Simulation summary

hybrid DFT (HSE06) predicts that phosphorus at the oxygen position (P_O) in baddeleyite-type HfO2 (oxygen site having 3 hafnium neighbours, mean distance 2.08 Å, excess of spin-up over spin-down worth 1 μB at charge +6 and 0 μB at charge +5, charge +5 relaxed to a metastable form) (remark: it has rearranged away from the named sites; one charge is never the lowest (negative U); an unsure charge correction) has a charge-state transition level (5+/6+) referenced to the VBM of 1.36 eV and a charge-state transition level (5+/6+) under the CBM of 4.36 eV.